DFT results

C in place of Hf at the 180° domain wall on (010) in polar orthorhombic (Pca21) Hf0.5Zr0.5O2 (with the tetragonal pattern reversed and the polar layers in register, which is locally Pbca, cations ordered in planes that alternate along c, charge 0, defect at (0, 0, 0) of the non-polar parent's cell, one defect per 53 Å² of wall) was studied in HSE06 on r2SCAN+rVV10 geometries (remark: not checked against measurements; the two domains differ here, though by symmetry they shouldn't), where its binding energy of the defect to the domain wall, positive for attraction equals -0.003 eV and its abs(E<sub>domain</sub> 1 − E<sub>domain</sub> 2) of the defect equals 0.408 eV.
Within scalar-relativistic r2SCAN, an isolated pair of neutral He and Tl atoms (lowest electronic state found, classical scattering by the repulsive part of the potential, Tl striking He at rest, by laboratory energy) (remark: not checked against measurements) is found to have a stopping cross section due to elastic nuclear collisions at 5206 eV of 378 eV Å², a stopping cross section due to elastic nuclear collisions at 15619 eV of 579 eV Å², a stopping cross section due to elastic nuclear collisions at 52062 eV of 828 eV Å² and a stopping cross section due to elastic nuclear collisions at 156185 eV of 987 eV Å².